Computed values

Calculations on KScTi<sub>2</sub>O<sub>6</sub> [#123] with DFT (PBE) yield an average volume per atom of 11.6 Å³/atom.
With AM05, we obtain for ScTaO<sub>4</sub> [#119] an average volume per atom of 13.1 Å³/atom.
With DFT (PBE), we obtain for Cd<sub>3</sub>Ga<sub>2</sub>O<sub>6</sub> [#160] (+1.5% uniaxial strain along [11-20]) an average volume per atom of 13.9 Å³/atom.
With DFT (PBEsol), we obtain for Au<sub>3</sub>Sb<sub>2</sub>Sn [#65] a density of 11.96 g cm⁻³, an average nearest-neighbor distance ⟨d<sub>NN</sub>⟩ of 2.786 Å, a lattice constant a of 5.379 Å, a b lattice parameter of 8.834 Å, a lattice parameter c of 5.571 Å and a ⟨d⟩ from the Sb site to its 9 NNs of 3.083 Å.